Calculated properties

| crystal | theory | remark | In share of the HOMO [%] | Al share of the HOMO [%] | O share of the HOMO [%] |
|---|---|---|---|---|---|
| a-In-Al-O with an In:Al atomic ratio of 2:1 | HSE06 | a learned potential made the glass; not checked against measurements | 4 | 1 | 95 |